PW6B95-D3(BJ)//ωB97X-D3(BJ) gives the gas-phase ligand exchange Co(CH2CHCH2)(CO)3 + SiH2Cl2 → CoCl(CO)3 + SiH2ClCH2CHCH2 (remark: not checked against measurements) an activation enthalpy ΔH‡ at 298 K for the triplet pathway from isolated reactants of 103.1 kJ/mol. DD-PBE0 on HSE06 geometries predicts that a Va$_{O}$-Si$_{Hf}$ pair in monoclinic hafnia (charge +1, spin 1/2, on the O site with 3 Hf at a mean 2.08 Å, about C1 symmetry, nucleus: Hf with 6 O at 2.02 to 2.29 Å, 3.8 Å from the atom with the most spin) (remark: this charge is never the stable one) has a Voronoi spin population of the atom of 0.291 electrons. harmonic transition-state theory on optB88-vdW//rev-vdW-DF2 predicts that the decomposition of surface-bound MoF$_{6}$ to surface-bound MoF$_{5}$ and fluorine adatom on Mo(110) (remark: the same calculation in rev-vdW-DF2 missed its lab check on barriers; an adsorbed state has a lower form, perhaps behind a barrier; the saddle is mainly another motion than the bond's breaking) has a log10 of the forward rate constant in s⁻¹ at 200 °C of 6.7, a log10 of the forward rate constant in s⁻¹ at 300 °C of 7.8 and a log10 of the forward rate constant in s⁻¹ at 400 °C of 8.6. ωB97M-V without VV10//ωB97X-D3(BJ) predicts that gaseous GeCpCl3 (name: trichloro(cyclopentadienyl)germane) has a total dipole moment of 2.55 D. r²SCAN+rVV10 gives B(NMe2)3 adsorbed on hydroxylated α-Al2O3(0001), with 15.3 bridging OH per nm² (molecular adsorption, coverage 0.73 nm⁻²) a net atoms-in-molecules (Bader) charge on the adsorbate of 0.01 e and a shift in the local vacuum level above the surface upon adsorption of -0.04 eV. detailed balance with unit sticking on rev-vdW-DF2 predicts that CH$_{3}$ surface species on an Al$_{3}$Ti(110) slab with aluminum termination (remark: this method missed its lab check on binding energies) has a log10(k$_{des}$/s⁻¹) at 200 °C of -4.3, a log10(k$_{des}$/s⁻¹) at 300 °C of -0.9 and a log10(k$_{des}$/s⁻¹) at 400 °C of 1.4. scalar-relativistic Hartree-Fock gives an isolated neutral Se–Zr atom pair (classical trajectories on the repulsive branch of the lowest potential curve found, at the stated c.m. energy) (remark: not checked against measurements) a σ$_{m}$ at 100 eV of 4.77 Å², a σ$_{m}$ at 300 eV of 2.90 Å², a σ$_{m}$ at 1000 eV of 1.51 Å² and a σ$_{m}$ at 3000 eV of 0.804 Å². r²SCAN ΔSCF predicts that the Ti$_{Si}$ defect in silicon (charge 0, atom: Si with 3 Si at 2.34 Å and 1 Ti at 2.51 Å, 2.5 Å from the defect) (remark: such values missed their lab check; one k-point can split like atoms by about 0.3 eV; the frozen core may make Si's shifts 10 to 20% too large) has a ΔE$_{B}$(Si 2p) relative to the perfect crystal of -0.63 eV, a Si 2p initial-state CLS vs. defect-free bulk of -0.60 eV and a final-state term of the Si 2p CLS (referenced to the defect-free bulk) of -0.03 eV. HSE06 ΔSCF on r²SCAN geometries predicts that a H$_{i}$-H$_{i}$ pair in indium phosphide (charge 0, atom: P with 4 In at 2.55 to 2.58 Å, 3.0 Å from the defect) (remark: such values missed their lab check, which had only other elements; one k-point can split like atoms by about 0.3 eV) has a ΔE$_{B}$(P 2p) relative to the perfect crystal of -0.04 eV. ωB97M-V/SMD//B3LYP-D4 gives the first intermediate in the aqueous cleavage of the W-O bond of WO2(OH)-OWO2OH (a cluster model of WO3) by F⁻ (3 further explicit waters, etchant at 1 mol/L, a path on which the metal first binds the new group; at this point: with the bond whole and a new group other than water on the metal) a Wiberg bond index of the W–O bond to the leaving group of 0.75, an IAO-derived charge of the tungsten center of 2.17 e, an intrinsic atomic orbital (IAO) charge of the departing oxygen of -0.83 e and a Wiberg bond order of the new W–F bond of 0.58. r²SCAN+rVV10 gives an inhibitor layer of 1,2-ethanedithiol (bound by ethanedithiol → C2H5S2* + ½ H2) on pristine TiN(100) (surface cell area 1.78 nm²) (remark: this method missed its lab check on layers' densities and losses; its electronic state is in doubt) a reaction energy per molecule for raising the grafting density from 3.4 to 3.9 nm⁻² of -0.77 eV. rev-vdW-DF2 predicts that HCN* → CH* + N* on Rh(111) already carrying 2.0 × 10¹⁴ CN/cm² (supercell area of 1.01 nm²) (remark: not checked against measurements) has an energy of reaction with all species adsorbed separately of -0.70 eV. HSE06 (relaxed in HSE06) predicts that O-vacancy defect in a-In-Ga-Zn-O of metal composition In:Ga:Zn = 3:1:1 (atomic) (E$_{F}$ at the CBM, referenced to ½O$_{2}$) (remark: a learned potential made the glass; not checked against measurements; some of its traps are shallow in r2SCAN, and may ionise in a larger cell) has a standard deviation of the defect formation energy across sites (q = 0) of 0.42 eV. transition-state theory on rev-vdW-DF2//r²SCAN+rVV10 predicts that the reaction Mo(CO)6 → Mo(CO)5* + CO at a full inhibitor layer of hexafluoroacetylacetone (enol) (bound by Hhfac + NH2* → C5HO2F6* + NH3; 1.7 per nm²), less one molecule per cell, on NH$_{2}$/NH-terminated amorphous Si$_{3}$N$_{4}$ (4.3 NH$_{2}$/nm², 4.3 NH/nm²) (lateral cell area 1.16 nm², under 10 Pa of gas) (remark: not checked against measurements; its edge-sharing tetrahedra may be unusually reactive; one patch of a glass that a learned potential made; the slab has a lower form; with estimated vibrations) has a log k (base 10, k in s⁻¹) for the surface reaction from the adsorbed state at 250 °C of -3.4. ωB97X-D3(BJ) gives gaseous AlH2Et (name: ethyldihydridoaluminium) a center–ligand internuclear distance R(Al–H) of 1.588 Å, a center–ligand internuclear distance R(Al–C) of 1.956 Å, a smallest C–Al–H valence angle of 120 degrees, a max. bond angle C-Al-H of 121 degrees and a hydrogen–aluminum–hydrogen angle of 119 degrees. RPBE gives a single Ta atom adsorbed at an A-type, square-microfaceted step of Co(0001) (remark: the same calculation in r2SCAN+rVV10 missed its lab check on barriers) a diffusion barrier for hops on the terrace above the step of 0.253 eV, a ledge diffusion barrier, hopping at the foot of the step of 0.425 eV, a downhill hopping barrier across the step, from the upper edge of 1.056 eV, an Ehrlich–Schwoebel barrier for hopping (step-descent saddle energy minus terrace saddle energy) of 1.131 eV, an energy barrier for an adatom at the upper step edge to descend by exchange with a step-edge atom of 0.153 eV and an ESB for descent by exchange (descent transition state relative to terrace transition state) of 0.228 eV. ωB97M-V/SMD//B3LYP-D4 gives the fifth transition state in the aqueous cleavage of the Si-N bond of SiF3-N(SiH3)2 (a cluster model of silicon nitride) by water (helped by F⁻) (3 further explicit waters, etchant at 1 mol/L, associative path; at this point: H transfer) a Wiberg bond index of the Si–N bond to the leaving group of 0.58, an IAO-derived charge of the silicon center of 1.96 e and an intrinsic atomic orbital (IAO) charge of the departing nitrogen of -1.22 e. scalar-relativistic r²SCAN predicts that an isolated neutral Br–Cd atom pair (zero of energy at infinitely separated atoms, lowest electronic state obtained) (remark: not checked against measurements) has an interatomic potential energy U(r) at r = 2.2 Å of -1.341 eV and an interatomic potential energy U(r) at r = 2.4 Å of -1.843 eV. HSE06-D3(BJ)//r²SCAN+rVV10 predicts that the etch step *Ga + *OH + HF(g) + HF(g) → *Ga-F + HF(g) + H2O(g) (HF turning OH into H2O, with a second HF as the proton's relay, with its F going to Ga) on amorphous InGaZnO4 with 6.9 OH per nm² (1.16 nm² cell) (remark: not checked against measurements; one patch of a glass that a learned potential made; the product is barely a minimum; the surface is metastable, as it has a lower form) has an E(adsorbed products) − E(separated reactants) of -1.62 eV and a ΔE$_{des}$ for both gaseous products of 1.28 eV. r²SCAN predicts that boron-doped wurtzite Al$_{0.67}$Sc$_{0.33}$N (2.08% of cation sites) (σ = 0, single SQS configuration, Al$_{31}$Sc$_{16}$BN$_{48}$) (remark: the same calculation in r2SCAN+rVV10 missed its lab check) has a kt² of 20.7 %. rev-vdW-DF2//r²SCAN+rVV10 predicts that the reaction [C4H4N]* + HfCp(NMe2)3 → NMe2* + [C4H4N]Hf(C5H5)(NMe2)2* (HfCp(NMe2)3 = (cyclopentadienyl)tris(dimethylamido)hafnium) at a full inhibitor layer of pyrrole (bound by pyrrole → C4H4N* + ½ H2; 4.0 per nm²), less one molecule per cell, on bare Cu(111) surface (surface cell area 1.48 nm²) (remark: not checked against measurements; from a constrained structure, not a true saddle) has a transition-state energy relative to the separated reactants of -0.08 eV and an E$_{TS}$ − E$_{IS}$, with the adsorbed state as initial state (IS) of 0.88 eV. r²SCAN-D4/SMD//B3LYP-D4 predicts that the aqueous cleavage of the Ge-O bond of Ge(OH)2F-OSiH3 (a cluster model of SiGe's oxide) by HF2⁻ (3 further explicit waters, etchant at 1 mol/L, associative path) (remark: this method missed its lab check; the change with temperature is unreliable) has a log10 of the reaction rate per bond in 1/s from the Eyring equation at 80 °C with 1 M etchant of 8.3. CCSD(T)//PBE0-D3(BJ) gives the gas-phase reaction Fe(cod)(CO)3 → Fe(cod)(CO)2 + CO (cod: 1,5-cyclooctadiene) a bond strength as the dissociation enthalpy at T = 298 K of 145.1 kJ/mol. ωB97M-V//ωB97X-D3(BJ) predicts that the gas-phase proton-transfer reaction Zn(C$_{2}$H$_{5}$)$_{2}$ + CH$_{3}$OH → Zn(C$_{2}$H$_{5}$)(CH$_{3}$O) + C$_{2}$H$_{6}$ (remark: this method missed its lab check on activation energies) has a singlet TS enthalpy relative to isolated reactants (T = 298 K) of 61.7 kJ/mol. TASK gives an O dangling bond (backed by one Si) near the interface of SiO2 on Si(111) (4.2 Å into the amorphous SiO2 from interface 1) (remark: one site in one model; the defect moves or rebonds away from this site; the same calculation in HSE06 missed its lab check) a Fermi energy relative to the Si VBM at which charge states +1 and -1 are equally stable of 0.97 eV. r²SCAN-D4/SMD//B3LYP-D4 gives the aqueous cleavage of the Si-N bond of Si(NH2)3-NHBH2 (a cluster model of SiBN) by HF2⁻ (3 further explicit waters, etchant at 1 mol/L, associative path) (remark: this method missed its lab check) a G(reactant complex) − G(separated reactants) at 25 °C of 14.1 kJ/mol, a Gibbs energy of activation Δ‡G for TS1 measured from the isolated reactants (formation of the Si-F bond, 25 °C) of 23.1 kJ/mol, a free energy of intermediate 1 (adduct) at 25 °C with respect to the separated reactants of -27.5 kJ/mol, a relative Gibbs energy of TS2 (hydrogen transfer, 25 °C, separated reactants as zero) of 64.9 kJ/mol, a relative Gibbs energy of the adduct INT2 (25 °C, separated reactants as zero) of 41.8 kJ/mol and a Gibbs free energy of TS3 (Si-N bond cleavage and H transfer) relative to the separated reactants at 25 °C of 48.1 kJ/mol. PBEsol on r²SCAN+rVV10 geometries gives N in place of O at the 180° domain wall on (010) in polar orthorhombic (Pca21) Hf0.5Zr0.5O2 (with the tetragonal pattern kept and the polar layers in register, cations ordered in planes that alternate along c, at -2% biaxial strain across the polar axis, charge -1, defect at (0.25, 0.75, 0.25) of the non-polar parent's cell, 3-fold O site, one defect per 53 Å² of wall, wall moving with oxygen staying in its cation tetrahedron) (remark: not checked against measurements) a barrier to domain-wall motion in the defect-free reference, same wall area of 0.130 eV. r²SCAN + defect scattering theory predicts that Al vacancy in Pd2Al3 in P-3m1 (the 1a Al site) (remark: not checked against measurements) has a Tr(Δρ$_{0}$)/(3c) (c → 0) of 14.6 μΩ cm per at.%, a dρ_0,a/dc (c → 0) of 13.2 μΩ cm per at.% and a c-axis residual resistivity per atomic percent in the dilute limit of 17.4 μΩ cm per at.%. RPBE predicts that a single W adatom on one layer of pseudomorphic Pt on W(110) (remark: the same calculation in r2SCAN+rVV10 missed its lab check on metal adatoms; the added element's arrangement is assumed) has an adatom adsorption energy E$_{ads}$ (gas-phase atom as zero, negative if bound) of -4.489 eV. transition-state theory on ωB97M-V//r²SCAN+rVV10 predicts that pentakis(dimethylamido)tantalum adsorbed on amorphous SiO$_{2}$ with 4.1 OH/nm² (surface cell area 1.45 nm²) (remark: not checked against measurements; one patch of a glass that a learned potential made; the slab has a lower form) has an activation energy for molecular desorption from the Arrhenius equation at 250 °C of 1.13 eV, a log10 of the first-order rate constant for molecular desorption in s⁻¹ at 150 °C of 6.3, a log10 of the first-order rate constant for molecular desorption in s⁻¹ at 250 °C of 8.9, a log10 of the first-order rate constant for molecular desorption in s⁻¹ at 350 °C of 10.6 and a log10 of the first-order rate constant for molecular desorption in s⁻¹ at 450 °C of 11.8. RPBE//r²SCAN+rVV10 predicts that the removal of one surface atom as TiF4(g) on initially bare anatase TiO2(101), after replacing 2.6 O per nm² by 2 F each (1.16 nm² cell) (remark: not checked against measurements; an upper bound) has a removal energy at the easiest site found, with any ligands taken from the surface of 1.22 eV. r²SCAN gives an In atom (neighbours O at 2.07, 2.11, 2.13 and 2.24 Å; nearest metal Ga at 2.81 Å; 2.77 Å from the defect) with the most spin in its sphere at an O vacancy holding one H (charge 0; as H on metal; the missing O was bonded to 3 In and 1 Ga; nearest metals Ga at 1.8 Å, In at 2.2 Å, In at 2.4 Å, In at 2.8 Å and Ga at 3.0 Å) in amorphous In-Ga oxide (In:Ga = 1:2) (remark: not checked against measurements; a learned potential made the glass; this method's Ga and In couplings were 30 to 70% too small in two measured radicals; the isotropic part lacks core polarization; this form is never the stable one in HSE06) an isotropic ¹¹⁵In HFCC of 2530 MHz, a ¹¹⁵In A-tensor principal value (smallest by absolute value) of 2458 MHz, a ¹¹⁵In A-tensor principal value (middle by absolute value) of 2464 MHz and a largest-magnitude principal value of the ¹¹⁵In hyperfine tensor of 2669 MHz.